Computed values

Task: estimate the HSE result for cubic SnO2 (space group Pa-3, no. 205) (+1.5% shear strain between [110] and [001]).
Answer: mean distance to the nearest neighbour 2.071 Å, shortest distance from Sn to its first shell of neighbours 2.065 Å and longest distance from Sn to its first shell of neighbours 2.090 Å

Task: estimate the r²SCAN result for ordered In0.5Al1.5NP (space group P3m1, no. 156) (on the lattice of GaAl3N2P2).
Answer: mean distance to the nearest neighbour 2.080 Å and mean distance from the In site to its 4 nearest neighbours 2.131 Å

Q: What does r²SCAN give for KBiO2 (space group C2/c) (+3% biaxial strain in the (010) plane, other dimensions held)?
A: The mean distance to the nearest neighbour is 2.266 Å, the shortest distance from Bi to its first shell of neighbours is 2.088 Å and the longest distance from Bi to its first shell of neighbours is 2.383 Å.

Task: estimate the r²SCAN result for Al2Pt (space group Pnnm, no. 58) (on the lattice of PtSi2).
Answer: mean distance to the nearest neighbour 2.407 Å and mean distance from the Al site to its 6 nearest neighbours 2.591 Å